Calculated properties

We ran DFT (PBEsol) on the (100) surface of Al₅Ni₃Ru₂ (space group Cmmm) (film thickness 8.1 Å) and found that its E_vac − EF is 4.90 eV. We ran DFT (PBEsol) on a slab cut parallel to the (100) plane of Ru₂Si₂Yb (≈8 Å thick, Ru → Au substitution at the outermost Ru sites) (remark: doubtful) and found that its E_vac − EF is 4.42 eV. When the (10-10) surface of Mg3Ir2CuIn3 (space group P-62m) (19.8 Å film) is calculated with HSEsol, the E_vac − EF is 4.21 eV. We ran r2SCAN meta-GGA on the (111) surface of BiCs₂F₆ (space group Fm3̄m) (film thickness 21.5 Å) and found that its E_vac − EF is 5.61 eV. When the (110) surface of FePt₂Zn (space group P4/mmm) (film thickness 5.9 Å) is calculated with r2SCAN meta-GGA, the E_vac − EF is 4.93 eV. We ran HSE06 hybrid DFT on the (110) surface of Rb3As2 (space group C2/c) (6.3 Å film) and found that its E_vac − EF is 1.68 eV. When a slab cut parallel to the (010) plane of Co₂Ge₃ (film thickness ~10 Å) is calculated with DFT-LDA, the E_vac − EF is 4.44 eV. When the (110) surface of AlSiY (space group I4₁md) (film thickness 4.3 Å) is calculated with DFT-LDA, the E_vac − EF is 3.68 eV. When the (100) surface of Ga₃NPSb (space group Imm2) (film thickness 5.5 Å) is calculated with DFT (PBEsol) (remark: doubtful), the E_vac − EF is 4.65 eV. We ran r2SCAN meta-GGA on a slab cut parallel to the (010) plane of In₂Sc₃Se₆ (slab thickness of about 12 Å, indexed in the ordered cell, In atoms nearest the surface replaced with Bi) and found that its E_vac − EF is 4.23 eV. When the (101̄0) surface of Ag₂CaGa (space group R3̄m) (film thickness 6.5 Å) is calculated with r2SCAN meta-GGA, the E_vac − EF is 3.33 eV. We ran SOGGA on the (101̄1) surface of Ir₃Zn₂ (space group R3̄m) (film thickness 4.7 Å) and found that its E_vac − EF is 4.88 eV. We ran DFT (PBEsol) on the (001) surface of MnAu2Sn6 (space group Immm) (14.3 Å film) and found that its E_vac − EF is 4.45 eV. When a slab cut parallel to the (110) plane of AlHf (≈12 Å thick, Hf → Ta substitution at the outermost Hf sites) is calculated with r2SCAN+rVV10, the E_vac − EF is 3.92 eV. When the (100) surface of NTa₂Zr (space group P4/nmm) (film thickness 4.9 Å) is calculated with DFT (PBEsol), the E_vac − EF is 3.49 eV. When a neutral Ga vacancy (site 6 of 8) in a sheet of Ga4Te2SeS (32-atom cell) is calculated with PBEsol+D3 (remark: doubtful), the E_vac − EF is 5.06 eV. We ran r2SCAN meta-GGA on the (110) surface of Co₂Y₃Zn (space group P4/mmm) (film thickness 4.7 Å) (remark: doubtful) and found that its E_vac − EF is 2.89 eV. We ran HSEsol on the (001) surface of V2Rh3 (space group Immm) (6.9 Å film) (remark: doubtful) and found that its E_vac − EF is 3.90 eV. We ran vdW-DF2 on the (100) surface of Au₂In₂La (space group I4/mmm) (film thickness 6.5 Å) and found that its E_vac − EF is 3.70 eV. When a slab cut parallel to the (100) plane of Ag₂CuMg (thickness ≈ 10 Å, indexed as {110} in the underlying tetragonal cell, Pd substituted for the outermost Ag) is calculated with HSE12s+SOC (remark: doubtful: the k-mesh, or the interpolation on it, may be too coarse), the E_vac − EF is 3.96 eV. When the (001) surface of GeMgY (space group I4/mmm) (film thickness 15.1 Å) is calculated with r2SCAN meta-GGA, the E_vac − EF is 2.95 eV. When the (010) surface of Hf2ZrIn3 (space group Cmmm) (13.1 Å film) is calculated with HSE06 hybrid DFT, the E_vac − EF is 3.96 eV. When the (110) surface of GePt₈ (space group I4/mmm) (film thickness 11.7 Å) is calculated with vdW-DF3-opt2, the E_vac − EF is 5.82 eV. When a neutral Sb_{Te} center (site 1 of 5) in a sheet of Bi₂SSb₂Te₅ (supercell size: 20 atoms) is calculated with r2SCAN+D3(BJ) (remark: doubtful), the E_vac − EF is 5.25 eV. We ran HSE06 hybrid DFT on the (001) surface of AsTi (space group P2₁3) (film thickness 5.0 Å) (remark: doubtful) and found that its E_vac − EF is 4.50 eV. We ran r2SCAN+SOC on the (112̄0) surface of AlC₂Hf₄Se (space group P6̄m2) (film thickness 6.6 Å) and found that its E_vac − EF is 3.48 eV. We ran r2SCAN meta-GGA on the (10-10) surface of SrPd2Ga (space group P63/mmc) (7.5 Å film) and found that its E_vac − EF is 3.24 eV. When the (100) surface of CaCu₄Mg₂ (space group I4/mmm) (film thickness 16.4 Å) is calculated with SG4, the E_vac − EF is 3.98 eV. When the (110) surface of In₅Pt (space group I4/mcm) (film thickness 10.5 Å) is calculated with vdW-DF-C09, the E_vac − EF is 3.95 eV. We ran DFT-LDA on a slab cut parallel to the (010) plane of GePtZr₂ (~8 Å thick, indexed on the ordered crystal's axes) and found that its E_vac − EF is 3.77 eV. We ran v2-sregTM on the (110) surface of MoZr₅ (space group P4/mmm) (film thickness 9.3 Å) and found that its E_vac − EF is 4.10 eV. When the (001) surface of IO₅Sr₂ (space group C2) (film thickness 5.6 Å) is calculated with vdW-DF2, the E_vac − EF is 3.41 eV.